- PdPt3In2Te6 (P-3m1): r2SCAN+rVV10 Vzz(Pt) 19.2 ×10²¹ V/m², quadrupole asymmetry parameter for platinum 0.15
- HfZr2Pt2 (P4/mbm): r²SCAN Vzz(Pt) 39.9 ×10²¹ V/m², quadrupole asymmetry parameter for platinum 0.11
- La2FePtSi4 (Amm2): r²SCAN Vzz(Pt) 2.58 ×10²¹ V/m², quadrupole asymmetry parameter for platinum 0.53
- HgTaS2 (R-3m): r2SCAN+rVV10 Vzz(Hg) 7.68 ×10²¹ V/m², quadrupole asymmetry parameter for mercury 0.00, Hg quadrupolar coupling constant CQ (absolute value) 71.9 MHz, frequency of the uppermost Hg NQR line 35.9 MHz
- MgMnPt2 (P4/mmm): r²SCAN Vzz(Pt) 16.3 ×10²¹ V/m², quadrupole asymmetry parameter for platinum 0.64
- MgPd14Au (Amm2): r²SCAN Vzz(Au) 12.5 ×10²¹ V/m², quadrupole asymmetry parameter for gold 0.24
- Mg3PdPt2In3 (P-62m): r²SCAN Vzz(Pt) 7.76 ×10²¹ V/m², quadrupole asymmetry parameter for platinum 0.00
- La2Cu4AuGa3 (P-4m2): r²SCAN Vzz(Au) 21.9 ×10²¹ V/m², quadrupole asymmetry parameter for gold 0.00